DFT results

Calculations on the bilayer with ZrSe2 below and ZrSSe above, AbC CaB stacking, ZrSSe layered Se-Zr-S from the bottom (anion positions in capital letters, lowest plane first, strained to remove the lattice mismatch) with DFT-LDA (remark: not checked against measurements; rough, as the gap is nearly or fully closed) yield an energy relative to AbC AbC stacking of 96.37 meV per unit cell, an interlayer spacing between the facing atomic planes of 3.452 Å and an electrostatic potential step (vacuum above minus below) of 96.5 mV.
Calculations on the PtSSe/HfS2 heterobilayer, PtSSe top layer (S-Pt-Se from below) offset by 5/12 of the cell's long diagonal from AbC CaB stacking (AbC AbC at 1/3, sites lettered bottom first, anions capitalized, common strained lattice) with r2SCAN+rVV10 (remark: not checked against measurements) yield an energy relative to AbC AbC stacking of 14.04 meV per unit cell, an interlayer spacing between the facing atomic planes of 3.012 Å and an electrostatic potential step (vacuum above minus below) of 638.6 mV.
With DFT-LDA, we obtain for a bilayer of ZrSSe (Se-Zr-S from the bottom) on HfSe2 in AbC BcA stacking (sites lettered from the bottom, anions in capitals, strained to a common lattice) (remark: not checked against measurements; rough, as the gap is nearly or fully closed) an energy relative to AbC AbC stacking of 49.89 meV per unit cell, an interlayer spacing between the facing atomic planes of 3.061 Å, an electrostatic potential step (vacuum above minus below) of 31.3 mV, an interlayer shear mode of rigid layers of 8.2 cm-1 and an interlayer breathing mode of rigid layers of 31.6 cm-1.
With DFT-LDA, we obtain for parallel-stacked bilayer CdBr2 in the AbC BcA configuration (stacking listed bottom to top, anions in uppercase) (remark: not checked against measurements) an energy relative to AbC AbC stacking of 1.90 meV per unit cell, an interlayer spacing between the facing atomic planes of 3.042 Å, an interlayer shear mode of rigid layers of 13.1 cm-1 and an interlayer breathing mode of rigid layers of 26.9 cm-1.
Calculations on a bilayer of PtSSe (S-Pt-Se from the bottom) with its upper layer shifted 1/6 of the cell's long diagonal from AbC CaB stacking (upper-case anion and lower-case cation sites, lettered from below, AbC AbC located at 1/3) with r2SCAN+rVV10 (remark: not checked against measurements) yield an energy relative to AbC AbC stacking of 72.36 meV per unit cell, an interlayer spacing between the facing atomic planes of 3.435 Å and an electrostatic potential step (vacuum above minus below) of 1321.2 mV.
With optB86b-vdW, we obtain for a parallel bilayer of CdI2-type ZnBr2 on ZrSe2 midway between AbC AbC and AbC BcA stacking (sites lettered from the bottom, anions in capitals, strained to a common lattice) (remark: not checked against measurements; sensitive to the choice of valence shells) an energy relative to AbC AbC stacking of 19.41 meV per unit cell and an interlayer spacing between the facing atomic planes of 3.259 Å.
With DFT-LDA, we obtain for a parallel bilayer of MgCl2 on ZrS2 in AbC CaB stacking (anion positions in capital letters, lowest plane first, strained to remove the lattice mismatch) (remark: not checked against measurements) an energy relative to AbC AbC stacking of 47.99 meV per unit cell, an interlayer spacing between the facing atomic planes of 3.497 Å and an electrostatic potential step (vacuum above minus below) of 140.7 mV.
With DFT-LDA, we obtain for a parallel bilayer of CdI2-type ZnBr2 on SnS2 in AbC CaB stacking (anion positions in capital letters, lowest plane first, strained to remove the lattice mismatch) (remark: not checked against measurements) an energy relative to AbC AbC stacking of 54.52 meV per unit cell, an interlayer spacing between the facing atomic planes of 3.701 Å and an electrostatic potential step (vacuum above minus below) of 33.8 mV.